| crystal | symmetry | case | functional | remark | result |
|---|---|---|---|---|---|
| a-InGaZnO4 slab with 6.9 surface OH per nm² | - | reaction Mo(CO)6 → Mo(CO)5* + CO, 1.16 nm² cell | rev-vdW-DF2//r2SCAN+rVV10 | r2SCAN+rVV10 missed its lab check on barriers; one patch of a glass that a learned potential made; the slab has a lower form | activation barrier (from the adsorbed state) 1.18 eV; transition-state energy (relative to the separated reactants) 0.56 eV |
| polar orthorhombic (Pca21) ZrO2 with Si on 6.25% of the cation sites | - | (001) film at -2% biaxial strain, one quasi-random Zr30Si2O64 cell, single domain, axis 1 the long one and 3 along the polarization as counted from fluorite | DFT-r2SCAN | not checked against measurements | elastic constant C44 76 GPa; elastic constant C55 45 GPa; elastic constant C66 101 GPa |
| hexagonal Ru | P63/mmc | in hydrostatic tension | RPBE | not checked against measurements; in r2SCAN an instability sets in before the peak | ideal hydrostatic tensile strength (first peak of the true stress) 42.4 GPa; engineering mean linear strain at the peak stress 14 % |
| Al(CH3CH(CH2)CH3)2(CH2CHCH2) adsorbed on Al/Rh-terminated RhAl(110) | - | - | detailed balance with unit sticking on optB88-vdW//rev-vdW-DF2 | the same calculation in rev-vdW-DF2 missed its lab check on binding energies; a bond is so stretched that an adsorbate may be little more than its pieces | log10 of the desorption rate constant in s⁻¹ (200 °C) -8.7; log10 of the desorption rate constant in s⁻¹ (300 °C) -3.9; log10 of the desorption rate constant in s⁻¹ (400 °C) -0.5 |
| clean (111) surface of copper | - | reaction RuO4 → RuO3* + O* at a full inhibitor layer of ethanethiol (bound by EtSH → C2H5S* + ½ H2; 6.1 per nm²), less one molecule per cell,, 1.48 nm² cell | rev-vdW-DF2//r2SCAN+rVV10 | not checked against measurements | reaction energy (from the separated reactants to the adsorbed products) -1.53 eV |
| pristine tungsten (110) substrate | - | N atom (in C8H22MoN4; bonded to 2 C and Mo, and to W of the surface; N-C 1.44 to 1.46 Å, N-Mo 2.29 Å, N-surface W 2.14 Å; one of 2 alike) of reacted Mo(NMe2)4 (split into C8H22MoN4 (on W) and 2 × H (on W)), coverage 0.88 per nm² | r2SCAN ΔSCF on r2SCAN+rVV10 geometries | its lab check passed, but had no case like this; other products may be lower | core-level N 1s binding energy (from the Fermi level, calibrated to one measured line) 397.93 eV |
| amorphous 10:1:1 indium-gallium-zinc oxide | - | O atom (bonded to 2 In and 1 Ga; 3.09 Å from the defect) at interstitial H (charge +1; as a hydroxyl; nearest metals In at 2.5 Å, In at 2.6 Å, In at 2.7 Å, In at 2.9 Å and In at 3.1 Å) | DFT-r2SCAN | not checked against measurements; a learned potential made the glass; includes a lasting rearrangement of the glass; without the cell's charged background, about 0.2 eV higher per unit of positive charge; with the core hole its sign may differ | initial-state O 1s binding-energy shift (relative to its element's mean in the defect-free film) -0.12 eV; initial-state O 1s binding-energy shift (relative to the same atom without the defect) 0.02 eV |
| interstitial Rh in amorphous SiO2 | - | charge +1, Fermi level at mid-gap, mean over cells' lowest sites | DFT-r2SCAN | not checked against measurements; a learned potential made the glass | solution energy (against bulk Rh) 3.62 eV; solution energy (against a free Rh atom) -1.79 eV |
| SiH3(NiPr2)/fluorinated w-ZnO(10-10) (11.9 F nm⁻²) | - | coverage 0.75 per nm², intact | r2SCAN+rVV10 | the surface is metastable, as it has a lower form; a bond of the surface opens | net Bader charge on the adsorbate 0.22 e; vacuum level shift on adsorption -1.62 eV |
| antipolar orthorhombic (Pbca) ZrO2 with Y on 6.25% of the cation sites and compensating vacancies on 1.56% of the O sites | - | clamped to the polar phase's (001) plane at -2% biaxial strain, in its own lowest orientation, one quasi-random Zr30Y2O63 cell | r2SCAN+rVV10 | not checked against measurements | shortest edge of the pseudocubic cell 4.975 Å; middle edge of the pseudocubic cell 5.175 Å; longest edge of the pseudocubic cell 5.283 Å |
| Si(110), with one H on each top Si atom | - | Hf atom (in Cl3Hf; bonded to 3 Cl, and to Si of the surface) of the adsorbed product of the step Si-H* + HfCl4 → Si-HfCl3* + HCl, coverage 0.80 per nm² | r2SCAN ΔSCF on r2SCAN+rVV10 geometries | not checked against measurements; the product may have lower forms; less sure, as electrons probably drifted into a level that the hole pulls down; less sure for a transition metal in a compound | core-level Hf 4f7/2 binding-energy shift (relative to Hf bonded to 4 Cl in gaseous HfCl4) -2.57 eV; final-state (screening) part of the Hf 4f7/2 shift (relative to Hf bonded to 4 Cl in gaseous HfCl4) -2.15 eV |
| Cl substituting for Co at the coincidence interface of Si-terminated CoSi2(111) with Ta-terminated WC-type TaN(0001) | - | one solute atom per 0.86 nm², matched at 7:12 surface cells, rotated by 10.9°, TaN strained by -2.2% and -2.2% | DFT-PBEsol | the same calculation in r2SCAN missed its lab check; an idealized interface, with no sites tried inside the TaN; the conductor would break within itself first | Rice-Wang change in the work of separation per solute atom (negative if embrittling) (solute on the CoSi2 fracture surface) -3.01 eV |